DFT results

Within r2SCAN, orthorhombic Fe4Ni (space group Fmmm) is found to have a mean formation energy of a set of vacancies of 1.71 eV.
cubic FeGa4 (space group Im-3m) was studied in r2SCAN, where its mean formation energy of a set of vacancies equals 1.49 eV.